| crystal | space group | system | method | remark | result |
|---|---|---|---|---|---|
| CdHgTe2 | P3m1 | - | B3LYP+D4 | - | calculated band gap 0.88 eV |
| Ga2GeTe(11-20) | R3m, #160 | 6.2 Å slab | GGA-PBE | - | work function 4.58 eV |
| MgGeAs2(010) | Pna2_1, #33 | 12.6 Å slab | PBE+D3(BJ) | - | electron affinity 4.07 eV |
| HgP4(010) | P2_1/c, #14 | 15.6 Å slab | PBE0@PBE | - | calculated smallest direct gap 1.750 eV |
| FeB-type TiSi(100) | Pnma, #62 | 6.5 Å slab | r2SCAN+rVV10 | - | ionization potential 3.02 eV |
| rhombohedral GeTe | - | point defect Al_Ge, 1/16 substitution | GGA-PBE | - | calculated gap between filled and empty levels 0.000 eV |
| AlGa2As3 | Imm2, #44 | point defect Fe_Ga, 1/10 substitution | r2SCAN meta-GGA | doubtful: it includes the strain energy of another functional's geometry | substitution energy 1.64 eV |
| Ti3Nb2N5(001) | Immm, #71 | 22.8 Å slab | GGA-PBEsol | - | density of states within about 0.2 eV of the Fermi level 0.457 states/eV per atom |